Computed values

According to r²SCAN+D4, (HF)₃(NF₃) [R3̄, no. 148] has a heat of formation of -1.20 eV per atom.
According to PBEsol, MgPtSi [F4̄3m, no. 216] has a heat of formation of -0.59 eV per atom.
At the r²SCAN+rVV10 level, Zr₂BiN [P6₃/mmc, no. 194] shows a heat of formation of -1.13 eV per atom.
According to r²SCAN+rVV10, HfZrSeS5 [Pm] has a heat of formation of -1.38 eV per atom.
At the optB86b-vdW level, AlGeSe [R3̄m, no. 166] shows a heat of formation of -0.50 eV per atom.
At the r²SCAN+rVV10 level, calcium dicarbide [Immm, no. 71] shows a heat of formation of 0.08 eV per atom. Measurements on CaC2 (α) find a formation enthalpy of -62.76 kJ/mol (298 K).
At the PBEsol level, KTi₂Bi₂H [P4/mmm, no. 123] shows a heat of formation of -0.34 eV per atom.
According to r2SCAN, Tl₂Sb [Pnma, no. 62] (ISPIN = 1) has a heat of formation of -0.01 eV per atom.
At the PBE level, LuInAl₂ [P4/mmm, no. 123] shows a heat of formation of -0.32 eV per atom.
At the r²SCAN+rVV10 level, ZrNHCl₂ [Pnma, no. 62] shows a heat of formation of -1.40 eV per atom.
According to r2SCAN, Cd₂PoSe [Pmn2₁, no. 31] has a heat of formation of -0.55 eV per atom.
At the r2SCAN level, TiFe₆Si [P4/mmm, no. 123] shows a heat of formation of -0.17 eV per atom.
At the r2SCAN level, YFe2Al2 [I4/mmm] shows a heat of formation of -0.12 eV per atom.
According to r²SCAN+rVV10, BST 50/50 [R3m, no. 160] has a heat of formation of -3.50 eV per atom.
According to r2SCAN, sodium phosphorodithioate [P2₁/c, no. 14] has a heat of formation of -1.73 eV per atom.
At the r2SCAN level, ThRhSi₃ [I4mm, no. 107] shows a heat of formation of -0.83 eV per atom.
At the r2SCAN level, SrNiIn₄ [Cmcm, no. 63] shows a heat of formation of -0.40 eV per atom.
According to r2SCAN, La₂AsTe [R3̄m, no. 166] has a heat of formation of -1.90 eV per atom.
At the r2SCAN level, BiCuSe2 [R-3m] shows a heat of formation of -0.21 eV per atom. In the lab, BiCuSe2 (phase not stated) shows a formation enthalpy of -105.9 kJ/mol (298 K, EMF).
At the r²SCAN+rVV10 level, AgGaCl5 [C2] shows a heat of formation of -1.02 eV per atom.
According to r2SCAN, Cs₃Ag₂Ge₂Cl₉ [Cm, no. 8] has a heat of formation of -1.39 eV per atom.
According to r2SCAN, AlBr₂O₄(ClO₂) [C2, no. 5] has a heat of formation of -0.50 eV per atom.
According to r²SCAN+rVV10, KLi₃Se₂ [Pmn2₁, no. 31] has a heat of formation of -1.31 eV per atom.
At the r2SCAN level, caesium tungstate [Fd3̄m, no. 227] shows a heat of formation of -2.30 eV per atom.